## VPt3 (Pm-3m), Fe substituting for V, 1 in 8
MACE-MPA-0 (machine-learned potential) results
substitution energy: 0.67 eV

## cubic BaHg (#221), Zn(Hg) defect, 1 of 16 replaced
PET-MAD-S 1.6 (machine-learned potential) results
substitution energy: 0.84 eV

## hexagonal TaMoO4 (#187), Sb(Mo) defect, 1 of 4 replaced
r2SCAN+rVV10 results
remark: doubtful: it includes the strain energy of another functional's geometry
substitution energy: 5.86 eV

## trigonal TiMo3Se3Te5 (#156), Bi(Se) defect (site 3 of 3), 1 of 9 replaced
rev-vdW-DF2 results
substitution energy: 1.71 eV

## hexagonal lithium peroxide (#194), P(O) defect, 1 of 16 replaced
SevenNet-0 (machine-learned potential) results
substitution energy: 3.34 eV

## WGeSi (I4mm), Mn substituting for W, 1 in 9
PBE results
substitution energy: 0.44 eV

## tetragonal ordered In0.5Al0.5Sb (#115), Sn(Sb) defect, 1 of 16 replaced
PET-MAD-S 1.6 (machine-learned potential) results
substitution energy: 0.99 eV

## orthorhombic CdSn5O6 (#25), N(O) defect (site 1 of 4), 1 of 12 replaced
SevenNet-0 (machine-learned potential) results
remark: doubtful: it includes the strain energy of another functional's geometry
substitution energy: 3.52 eV

## TiP2O7 (Pa-3), Si substituting for P, 1 in 8
MACE-MPA-0 (machine-learned potential) results
substitution energy: -0.63 eV

## In5AlP4As2 (Cm), Pb substituting for In (site 5 of 5), 1 in 15
SevenNet-0 (machine-learned potential) results
substitution energy: 0.82 eV

## monoclinic B2NP (#8), O(N) defect (site 2 of 3), 1 of 6 replaced
LAK results
remark: doubtful: it includes the strain energy of another functional's geometry
substitution energy: -0.54 eV

## Al4Se3S (P3m1), Sn substituting for Al (site 2 of 4), 1 in 16
r2SCAN+D3(BJ) results
substitution energy: 1.89 eV